Computed values

With MACE-MPA-0 (machine-learned potential), we obtain for Ru$_2$PtNi (Pmm2) a bulk modulus B of 257 GPa. Calculations on Ta$_2$ZrV$_2$N$_5$ (P3m1) with PET-OMAD-S (machine-learned potential) yield a bulk modulus B of 293 GPa. Calculations on Mg$_3$Ga (Pm$\bar{3}$m) with PBEsol yield a bulk modulus B of 45 GPa. Calculations on Cd$_3$Zn$_2$Se$_2$Te$_3$ (Imm2) with PBEsol yield a bulk modulus B of 49 GPa. Calculations on IrCu$_3$ (Pm$\bar{3}$m) with PBEsol yield a bulk modulus B of 219 GPa. Calculations on ScHf2Zr2 (C2/m) with PBEsol yield a bulk modulus B of 91 GPa. With PET-OMat-S+D3(BJ) (machine-learned potential), we obtain for ScTi$_2$TaO$_8$ (I$\bar{4}$m2) a bulk modulus B of 199 GPa. With PBEsol, we obtain for ilmenite CdSnO3 (R-3) a bulk modulus B of 145 GPa. Experiment gives CdSnO3 (phase not stated) a bulk modulus of 185 GPa. With r2SCAN, we obtain for MgSnPAs (I2$_1$2$_1$2$_1$) a bulk modulus B of 58 GPa. With PBEsol, we obtain for LiRh$_2$NiC (P4/mmm) a bulk modulus B of 202 GPa. Calculations on HfSiGe$_2$O$_8$ (C2/m) with PBEsol yield a bulk modulus B of 236 GPa. Calculations on Cu$_3$HgAl$_8$ (Pm$\bar{3}$m) with PET-OMat-S (machine-learned potential) yield a bulk modulus B of 86 GPa.